Calculated properties

| compound | symmetry | system | method | remark | result |
|---|---|---|---|---|---|
| thermal atomic layer deposition of Rh on the (111) face of rhodium from (η5-cyclopentadienyl)bis(η2-ethene)rhodium and then N₂O | - | doses: 10 Pa for 2 s then 100 Pa for 10 s, with 5 s purges | a mean-field microkinetic model on optB88-vdW//rev-vdW-DF2 (worse than guessing on published processes) | this model missed its lab check; the model has no sink for the precursor's carbon, so any that stays limits growth; no growth of Rh, with solid C favoured; that may be false, as this functional puts deposition too far uphill; not yet steady | net Rh gain per ALD cycle at a substrate temperature of 100 °C 0.00 atoms/nm² |
| NbPd2 | Immm | (111) top surface, current in that plane and perpendicular to [1-10], single crystal with fully diffuse surfaces | r2SCAN + a Boltzmann size-effect model | not checked against measurements; its bulk resistivity comes from a calculation that missed its lab check | ρ(295 K) of a square wire, w = h = 5 nm 53.1 μΩ cm; ρ(295 K) of a square wire, w = h = 10 nm 36.2 μΩ cm; ρ(295 K) of a square wire, w = h = 20 nm 27.7 μΩ cm |
| alpha-quartz SiO₂ | - | F_O–F_O, global-minimum configuration found for each charge state | HSE06 | the pair may not be bound; not checked against measurements | lowest principal value of the force dipole tensor at defect charge q = -2, Fermi level at the top of the valence band (positive when it dilates the crystal) -11.3 eV; middle eigenvalue of the elastic dipole tensor, charge state -2, EF at the valence band maximum (positive for lattice expansion) -2.0 eV; largest principal elastic dipole component, q = -2, Fermi level referenced to and set at the VBM (positive sign for lattice dilation) 6.3 eV |
| gaseous SO2Br2 | - | name: dibromodioxosulfur | r2SCAN-D4//ωB97X-D3(BJ) | not checked against measurements | vertical IE 10.90 eV; adiabatic IE 10.72 eV; vertical electron affinity 1.71 eV; electron affinity (adiabatic) 3.32 eV; negative-ion vertical detachment energy 4.18 eV |
| ordered In₀.₁₂₅Al₀.₈₇₅N | Cm, no. 8 | Er_Al defect, ordered alloy, Wyckoff position 2a, coordinated by 4 N at an average distance of 1.91 Å | DD-RSH-CAM | a further charge may be stable | highest stable charge q 1 e; lowest value of q among the stable charge states 0.00 e |
| one adsorbed Mo atom at a step along the close-packed direction of Mo(110) with an alternating Mo–Sn edge | - | - | RPBE | the adatom is metastable, as it's lower once it enters or rearranges the surface; the added element's arrangement is assumed | E_step − E_terrace (adatom at the lower step edge) -0.399 eV |
| Si | Fd-3m, no. 227 | Al solute atom at an Si lattice site, coherent TB on (111),, charge state 0, carrier included as in heavily doped material, relative to the bulk site | PBEsol on rescaled r2SCAN geometries (VASP) | not checked against measurements | site energy ΔE in a hexagonal (ABA) stacking environment, 1.2 Å from the central plane of the planar defect -0.058 eV; site energy at 2.0 Å from the fault center (cubic stacking) -0.051 eV |
| GaAs | - | I_As defect, 1×10²⁰ cm⁻³ of defects in the +2 charge state, neglecting phonon-carrier scattering | HSE06 (partly with r2SCAN force constants) + T-matrix and Boltzmann transport | the same calculation in r2SCAN missed its lab check on dopants that give free carriers; the defect's scattering is probably a little low | average inverse relaxation time for phonon-defect scattering at 0.5 THz (force-constant change ΔK only) 0.041 ns⁻¹; average inverse relaxation time for phonon-defect scattering at 1 THz (force-constant change ΔK only) 0.84 ns⁻¹; average inverse relaxation time for phonon-defect scattering at 1.5 THz (force-constant change ΔK only) 8.6 ns⁻¹; average inverse relaxation time for phonon-defect scattering at 2 THz (force-constant change ΔK only) 46 ns⁻¹; average inverse relaxation time for phonon-defect scattering at 3 THz (force-constant change ΔK only) 35 ns⁻¹; average inverse relaxation time for phonon-defect scattering at 4 THz (force-constant change ΔK only) 180 ns⁻¹ |